First-principles data

Q: What does PBEsol give for a (10-11) film of PtAg2 (about 11 Å thick ({511} on the underlying cubic axes))?
A: The density of electronic states g(E) within roughly 0.2 eV on either side of the Fermi level is 0.395 states/eV per atom.

Q: What does HSE06 give for tetragonal Ru4Pt3(110) surface in I4/mmm, #139 (film thickness 7.6 Å)?
A: The density of electronic states g(E) within roughly 0.2 eV on either side of the Fermi level is 0.823 states/eV per atom.

Task: estimate the HSE12s result for AlB2-type titanium diboride.
Answer: density of electronic states g(E) within roughly 0.2 eV on either side of the Fermi level 0.117 states/eV per atom

Q: What does r²SCAN give for the (110) surface of TiNbMnRu in F-43m (4.3 Å film) (remark: doubtful)?
A: The density of electronic states g(E) within roughly 0.2 eV on either side of the Fermi level is 0.964 states/eV per atom, the spin polarisation near the Fermi level is -18.75 % and the largest local magnetic moment (spin contribution) is 3.720 μB.

Task: estimate the r²SCAN+SOC result for orthorhombic LaRu2GeN(100) surface in Cmcm, #63 (film thickness 5.9 Å).
Answer: density of electronic states g(E) within roughly 0.2 eV on either side of the Fermi level 0.650 states/eV per atom

Task: estimate the PBEsol result for tetragonal TaRhAl2(110) surface in P4/mmm, #123 (film thickness 4.1 Å) (remark: doubtful).
Answer: density of electronic states g(E) within roughly 0.2 eV on either side of the Fermi level 0.611 states/eV per atom

Task: estimate the SOGGA result for the (100) surface of Zr2Ti3Ge4 in P21/c (13.0 Å film).
Answer: density of electronic states g(E) within roughly 0.2 eV on either side of the Fermi level 0.773 states/eV per atom

Q: What does HSE06 give for rhombohedral RuNiCu2 in R3m, #160 (remark: doubtful: the cells may be in different spin or electronic states, so their differences needn't come from the stated change)?
A: The density of electronic states g(E) within roughly 0.2 eV on either side of the Fermi level is 0.530 states/eV per atom.

Task: estimate the r²SCAN+rVV10 result for orthorhombic TiMnSb(001) surface in Pnma, #62 (film thickness 11.7 Å) (remark: doubtful: the run may have ended in a false, metastable or unconverged electronic or spin state).
Answer: density of electronic states g(E) within roughly 0.2 eV on either side of the Fermi level 0.528 states/eV per atom, spin polarisation near the Fermi level -39.59 % and largest local magnetic moment (spin contribution) 4.272 μB

Task: estimate the r²SCAN+rVV10 result for orthorhombic sodium nickel oxide(100) surface in Pmmn, #59 (film thickness 11.2 Å).
Answer: density of electronic states g(E) within roughly 0.2 eV on either side of the Fermi level 0.280 states/eV per atom, spin polarisation near the Fermi level -21.99 % and largest local magnetic moment (spin contribution) 1.517 μB

Q: What does PBEsol give for a thin (0001)-oriented layer of Ti4Al3 (approximately 11 Å thick, with Si on the outermost Al sites)?
A: The density of electronic states g(E) within roughly 0.2 eV on either side of the Fermi level is 0.957 states/eV per atom, the spin polarisation near the Fermi level is 6.58 % and the largest local magnetic moment (spin contribution) is 0.581 μB.

Q: What does HSE06 give for cubic IrPdCuGa(110) surface in F-43m, #216 (film thickness 8.4 Å)?
A: The density of electronic states g(E) within roughly 0.2 eV on either side of the Fermi level is 0.320 states/eV per atom.

Task: estimate the rev-vdW-DF2 result for tetragonal BaPtGa(100) surface in P4/nmm, #129 (film thickness 6.9 Å).
Answer: density of electronic states g(E) within roughly 0.2 eV on either side of the Fermi level 0.628 states/eV per atom

Task: estimate the MS-PBEl result for tetragonal HfZr2C3 in I4/mmm, #139.
Answer: density of electronic states g(E) within roughly 0.2 eV on either side of the Fermi level 0.131 states/eV per atom

Task: estimate the vdW-DF3-opt1 result for tetragonal Sc4Ge2O in I4/mmm, #139.
Answer: density of electronic states g(E) within roughly 0.2 eV on either side of the Fermi level 1.070 states/eV per atom

Task: estimate the WC result for the (10-11) surface of La4Zn2In in R-3m (8.9 Å film).
Answer: density of electronic states g(E) within roughly 0.2 eV on either side of the Fermi level 0.989 states/eV per atom

Q: What does r²SCAN+D3(BJ) give for tetragonal CaAlSi(110) surface in I41md, #109 (film thickness 13.4 Å)?
A: The density of electronic states g(E) within roughly 0.2 eV on either side of the Fermi level is 0.344 states/eV per atom.

Q: What does r²SCAN give for tetragonal SrRuSn3 in I4mm, #107?
A: The density of electronic states g(E) within roughly 0.2 eV on either side of the Fermi level is 0.685 states/eV per atom.

Task: estimate the r²SCAN result for tetragonal CeIrGe3(100) surface in I4mm, #107 (film thickness 8.7 Å).
Answer: density of electronic states g(E) within roughly 0.2 eV on either side of the Fermi level 1.642 states/eV per atom, spin polarisation near the Fermi level 76.47 % and largest local magnetic moment (spin contribution) 0.706 μB

Task: estimate the BLYP result for monoclinic RhPt2Pd8(001) surface in C2/m, #12 (film thickness 17.7 Å).
Answer: density of electronic states g(E) within roughly 0.2 eV on either side of the Fermi level 1.995 states/eV per atom

Task: estimate the HISS result for Nb2CN in P3m1.
Answer: density of electronic states g(E) within roughly 0.2 eV on either side of the Fermi level 0.293 states/eV per atom

Q: What does r²SCAN give for a thin (10-10)-oriented layer of MgIr2Sn2 (~12 Å thick, indexed on the ordered crystal's axes, outermost Ir replaced by Ru)?
A: The density of electronic states g(E) within roughly 0.2 eV on either side of the Fermi level is 0.519 states/eV per atom.

Q: What does HSE12 give for tetragonal TaPdZn2(110) surface in P4/mmm, #123 (film thickness 10.1 Å)?
A: The density of electronic states g(E) within roughly 0.2 eV on either side of the Fermi level is 0.393 states/eV per atom.

Q: What does PBEsol give for orthorhombic YNiIn2(001) surface in Cmcm, #63 (film thickness 3.6 Å)?
A: The density of electronic states g(E) within roughly 0.2 eV on either side of the Fermi level is 1.192 states/eV per atom.